First-principles data

La3MnPd12 (P4/mmm)
functional: r²SCAN
shortest Mn–Pd distance: 2.74 Å
minimum Pd–Pd interatomic distance: 2.74 Å
shortest La–Pd distance: 2.95 Å

MnPtSnO6 (P42nm)
functional: r²SCAN+U
shortest Mn–O distance: 1.90 Å
shortest Pt–O distance: 1.99 Å
shortest Sn–O distance: 2.03 Å

Pd4GeSi3 (Pm)
functional: r²SCAN
shortest Pd–Si distance: 2.43 Å
shortest Pd–Ge distance: 2.51 Å

NaFeAmWO6 (P21)
functional: r²SCAN+U
shortest W–O distance: 1.82 Å
shortest Fe–O distance: 2.05 Å
shortest Am–O distance: 2.34 Å
shortest Na–O distance: 2.34 Å

LaCu2Zn10 (Fmmm)
functional: r²SCAN
minimum Cu–Cu interatomic distance: 2.48 Å
minimum Zn–Zn interatomic distance: 2.48 Å
shortest Cu–Zn distance: 2.52 Å
shortest La–Zn distance: 3.17 Å

Pd12Sn3Si (P4/mmm)
functional: r²SCAN
minimum Pd–Pd interatomic distance: 2.69 Å
shortest Pd–Si distance: 2.69 Å
shortest Pd–Sn distance: 2.81 Å

In3HfF9 (Cc)
functional: r²SCAN
shortest Hf–F distance: 1.98 Å
shortest In–F distance: 2.08 Å

Sc3Fe2RhGe3 (Amm2)
functional: r²SCAN
shortest Fe–Ge distance: 2.49 Å
shortest Rh–Ge distance: 2.53 Å
shortest Sc–Ge distance: 2.75 Å

Ba6BiP2Br3 (C2/m)
functional: r²SCAN+rVV10
shortest Ba–P distance: 3.18 Å
shortest Ba–Bi distance: 3.37 Å
shortest Ba–Br distance: 3.41 Å

ZrCoRuSi2 (I-4m2)
functional: r²SCAN
shortest Co–Si distance: 2.29 Å
shortest Ru–Si distance: 2.29 Å
shortest Zr–Si distance: 2.99 Å

Zr6Si2P (P-62m)
functional: r²SCAN
shortest Zr–P distance: 2.65 Å
shortest Zr–Si distance: 2.77 Å

HfCo2RuB (P4/mmm)
functional: r²SCAN
shortest Co–B distance: 1.94 Å
shortest Ru–B distance: 2.03 Å
shortest Hf–Ru distance: 2.75 Å

YPd4In2Al (R-3m)
functional: r²SCAN
shortest Pd–Al distance: 2.50 Å
shortest Pd–In distance: 2.72 Å
shortest Y–Pd distance: 2.99 Å

BaGdAgSe2S (Cmcm)
functional: r²SCAN+rVV10
shortest Ag–S distance: 2.55 Å
shortest Ag–Se distance: 2.61 Å
shortest Gd–S distance: 2.82 Å
shortest Ba–S distance: 3.15 Å

Cu2O(AsO4) (Pc)
functional: r²SCAN
shortest As–O distance: 1.65 Å
shortest Cu–O distance: 1.83 Å

Rb6TcP4 (P63mc)
functional: r²SCAN+rVV10
shortest Tc–P distance: 2.26 Å
shortest Rb–P distance: 3.37 Å